crystal; case; method; remark; activation energy from the adsorbed reactant [eV]
reaction cyclo[C(CH(CH3)2)CHCHC(CH3)(O)CHCH]* → cymene* + O* on Ru(10-11); cymene: p-cymene; r2SCAN+rVV10//rev-vdW-DF2; the same calculation in rev-vdW-DF2 missed its lab check; 0.49